Simulation summary

Task: estimate the DFT-r2SCAN result for VTaGe (No. 189).
Answer: J_s 0.32 T and spin polarisation at the Fermi level -40 %